DFT results

We ran r²SCAN+rVV10 on Si2H6 adsorbed on hydroxylated wurtzite ZnO(10-10), with 3.0 terminal OH, 3.0 bridging OH and 3.0 H2O per nm² (coverage 0.75 per nm², intact) and found that its shortest non-bonded adsorbate H to surface Zn distance is 2.85 Å, its largest Si-Si bond length change upon adsorption is 0.008 Å and its maximum change in Si–H bond length upon adsorption is 0.003 Å.